When CaNiAg (Imma) is calculated with DFT (r2SCAN), the electronic DOS in a window of about ±0.2 eV centered on the Fermi energy is 0.460 states/eV per atom, the direction-averaged Drude plasma frequency is 3.786 eV and the orientation-averaged ρλ product is 17.55 10⁻¹⁶ Ω m².

When Co7Au (Fm-3m) is calculated with hybrid DFT (HSE06), the electronic DOS in a window of about ±0.2 eV centered on the Fermi energy is 0.270 states/eV per atom, the spin polarization P close to the Fermi level is -16.81 % and the largest local magnetic moment (spin contribution) is 2.150 Bohr magnetons.

When tetragonal Ni₂AuGa (P4/mmm, tetragonal) is calculated with DFT-LDA (remark: doubtful: the average over energy may be far from the value at the Fermi level itself, and can even change the other way), the electronic DOS in a window of about ±0.2 eV centered on the Fermi energy is 0.439 states/eV per atom.

When Pb3Ge5 (Amm2) is calculated with DFT (r2SCAN), the electronic DOS in a window of about ±0.2 eV centered on the Fermi energy is 0.164 states/eV per atom.